Computed values

| Crystal | Case | Functional | Remark | Isotropic ⁶⁹Ga hyperfine coupling a [MHz] | Axial ⁶⁹Ga hyperfine coupling b (A∥ = a + 2b) [MHz] |
|---|---|---|---|---|---|
| wurtzite gallium nitride | Mo(Ga) center, charge +2, spin 1/2, about Cs symmetry, nucleus: Ga with 4 N at 1.92 to 2.03 Å, 3.22 Å from the atom with the most spin, mean of 2 alike | HSE06 | the isotropic part lacks core polarization | 72.7 | 4.70 |
| zinc-blende gallium arsenide | C(As)–V(As) pair, charge -1, spin 1/2, about C1 symmetry, nucleus: Ga with 4 As at 2.45 to 2.46 Å, 4.14 Å from the atom with the most spin | HSE06 | this charge is never the stable one; the isotropic part lacks core polarization | 148 | 6.10 |
| monoclinic gallium(III) oxide | Mg(Ga)–Si(Ga) pair, charge +1, spin 1/2, on the Ga site with 4 O at a mean 1.84 Å and the Ga site with 6 O at a mean 2.00 Å, about C1 symmetry, nucleus: Ga with 4 O at 1.82 to 1.86 Å, 3.27 Å from the atom with the most spin | HSE06 | the isotropic part lacks core polarization | -4.48 | 0.39 |